DFT results

* Hf2Pt2InBi [I-42d]: DFT (r2SCAN) rms displacement along one axis at 298 K (Hf) 0.065 Å, rms displacement along one axis at 298 K (Pt) 0.067 Å, rms displacement along one axis at 298 K (In) 0.072 Å, rms displacement along one axis at 298 K (Bi) 0.068 Å
* LiMoO2(PO4) [P2_1/c]: DFT (r2SCAN) rms displacement along one axis at 298 K (Li) 0.169 Å, rms displacement along one axis at 298 K (Mo) 0.076 Å, rms displacement along one axis at 298 K (P) 0.072 Å, rms displacement along one axis at 298 K (O) 0.100 Å
* CsPr(CO3)2 [P-1]: DFT (r2SCAN) rms displacement along one axis at 298 K (Cs) 0.134 Å, rms displacement along one axis at 298 K (Pr) 0.088 Å, rms displacement along one axis at 298 K (C) 0.102 Å, rms displacement along one axis at 298 K (O) 0.128 Å
* SrZrTeO6 [P312]: DFT (r2SCAN) rms displacement along one axis at 298 K (Sr) 0.092 Å, rms displacement along one axis at 298 K (Zr) 0.081 Å, rms displacement along one axis at 298 K (Te) 0.070 Å, rms displacement along one axis at 298 K (O) 0.094 Å
* CaZn2As2 [P-3m1]: DFT (r2SCAN) rms displacement along one axis at 298 K (Ca) 0.099 Å, rms displacement along one axis at 298 K (Zn) 0.105 Å, rms displacement along one axis at 298 K (As) 0.086 Å
* MnIn2O4 [Fd-3m]: r2SCAN+U rms displacement along one axis at 298 K (Mn) 0.079 Å, rms displacement along one axis at 298 K (In) 0.069 Å, rms displacement along one axis at 298 K (O) 0.077 Å
* Ba12FeSi3S20 [Pm]: r2SCAN+rVV10 rms displacement along one axis at 298 K (Ba) 0.106 Å, rms displacement along one axis at 298 K (Fe) 0.094 Å, rms displacement along one axis at 298 K (Si) 0.089 Å, rms displacement along one axis at 298 K (S) 0.112 Å
* scheelite-type SmAsO4: DFT (r2SCAN) rms displacement along one axis at 298 K (Sm) 0.064 Å, rms displacement along one axis at 298 K (As) 0.058 Å, rms displacement along one axis at 298 K (O) 0.080 Å
* Ba2HfTiO6 [P4mm]: DFT (r2SCAN) rms displacement along one axis at 298 K (Ba) 0.075 Å, rms displacement along one axis at 298 K (Hf) 0.053 Å, rms displacement along one axis at 298 K (Ti) 0.062 Å, rms displacement along one axis at 298 K (O) 0.082 Å
* double perovskite La2NiTiO6: r2SCAN+U rms displacement along one axis at 298 K (La) 0.074 Å, rms displacement along one axis at 298 K (Ni) 0.063 Å, rms displacement along one axis at 298 K (Ti) 0.062 Å, rms displacement along one axis at 298 K (O) 0.083 Å
* BaGa2As2 [P2_1/c]: r2SCAN+rVV10 rms displacement along one axis at 298 K (Ba) 0.113 Å, rms displacement along one axis at 298 K (Ga) 0.100 Å, rms displacement along one axis at 298 K (As) 0.098 Å
* alpha-MnSO4: r2SCAN+U rms displacement along one axis at 298 K (Mn) 0.097 Å, rms displacement along one axis at 298 K (S) 0.080 Å, rms displacement along one axis at 298 K (O) 0.105 Å
* NaAgO [I4/mmm]: DFT (r2SCAN) rms displacement along one axis at 298 K (Na) 0.115 Å, rms displacement along one axis at 298 K (Ag) 0.116 Å, rms displacement along one axis at 298 K (O) 0.105 Å
* paramontroseite VO2 [Pnma]: r2SCAN+U rms displacement along one axis at 298 K (V) 0.067 Å, rms displacement along one axis at 298 K (O) 0.074 Å
* BaCu2SnS4 [P3_121]: DFT (r2SCAN) rms displacement along one axis at 298 K (Ba) 0.106 Å, rms displacement along one axis at 298 K (Cu) 0.129 Å, rms displacement along one axis at 298 K (Sn) 0.093 Å, rms displacement along one axis at 298 K (S) 0.101 Å
* BaMg5Sb4 [P-3m1]: r2SCAN+rVV10 rms displacement along one axis at 298 K (Ba) 0.106 Å, rms displacement along one axis at 298 K (Mg) 0.129 Å, rms displacement along one axis at 298 K (Sb) 0.107 Å
* rock-salt YN [Fm-3m]: DFT (r2SCAN) rms displacement along one axis at 298 K (Y) 0.059 Å, rms displacement along one axis at 298 K (N) 0.070 Å
* Ca2HoTaO6 [P2_1/c]: DFT (r2SCAN) rms displacement along one axis at 298 K (Ca) 0.088 Å, rms displacement along one axis at 298 K (Ho) 0.064 Å, rms displacement along one axis at 298 K (Ta) 0.056 Å, rms displacement along one axis at 298 K (O) 0.087 Å
* KLaGeS4 [P21]: r2SCAN+rVV10 rms displacement along one axis at 298 K (K) 0.167 Å, rms displacement along one axis at 298 K (La) 0.113 Å, rms displacement along one axis at 298 K (Ge) 0.109 Å, rms displacement along one axis at 298 K (S) 0.126 Å
* MgMnTi2O6 [R3]: r2SCAN+U rms displacement along one axis at 298 K (Mg) 0.073 Å, rms displacement along one axis at 298 K (Mn) 0.074 Å, rms displacement along one axis at 298 K (Ti) 0.062 Å, rms displacement along one axis at 298 K (O) 0.073 Å
* Mg2Ga2Te5 [P-3m1]: r2SCAN+rVV10 rms displacement along one axis at 298 K (Mg) 0.143 Å, rms displacement along one axis at 298 K (Ga) 0.121 Å, rms displacement along one axis at 298 K (Te) 0.121 Å
* CuZnRhF6 [P4_2nm]: DFT (r2SCAN) rms displacement along one axis at 298 K (Cu) 0.105 Å, rms displacement along one axis at 298 K (Zn) 0.093 Å, rms displacement along one axis at 298 K (Rh) 0.079 Å, rms displacement along one axis at 298 K (F) 0.117 Å
* fluorite CaF2: DFT (r2SCAN) rms displacement along one axis at 298 K (Ca) 0.079 Å, rms displacement along one axis at 298 K (F) 0.094 Å
* InBF4 [Pnma]: DFT (r2SCAN) rms displacement along one axis at 298 K (In) 0.223 Å, rms displacement along one axis at 298 K (B) 0.204 Å, rms displacement along one axis at 298 K (F) 0.271 Å